rev-vdW-DF2 predicts that cyclo[C(CH2CH3)CCHCHCH]* + O* → cyclo[C(CHCH3)CCHCHCH]* + OH* on Ru(10-15) (remark: not checked against measurements) has an energy change of the surface reaction, each species adsorbed on its own of 0.06 eV. r2SCAN ΔSCF gives the nearest metal to an H on metal at interstitial H (charge -1) in amorphous InGaZnO4 of low density (4.75 g/cm³) (remark: not checked against measurements; a learned potential made the glass; without the cell's charged background, about 0.2 eV higher per unit of positive charge; most sites include a lasting rearrangement of the glass; most sites probably have a lower form) a ΔE_B(Zn 2p) relative to the Zn average in the defect-free film (mean of 7 sites where the atom is Zn) of -0.21 eV, a Zn 2p binding energy minus its mean value in the defect-free film (minimum over 7 Zn sites) of -0.62 eV and a Zn 2p binding energy minus its mean over Zn atoms in the defect-free film, highest of 7 sites where the atom in question is Zn of 0.69 eV. CCSD(T)//ωB97X-D3(BJ) gives the gas-phase dissociative electron attachment e⁻ + InCl2(OEt) → InCl2⁻ + OEt (remark: not checked against measurements; a structure keeps a stray imaginary mode) a thermochemical threshold E_th(0 K) of -0.33 eV. PBEsol gives brookite TiO2 with 1 Al for Ti and 1 F for O in 16 formula units (lowest arrangement found, stress-free) (remark: the same calculation in r2SCAN+rVV10 missed its lab check; these methods wrongly put other TiO2 phases below rutile; the brookite cell's phonons weren't tested) a total energy with respect to the rutile phase of -34.2 meV per formula unit.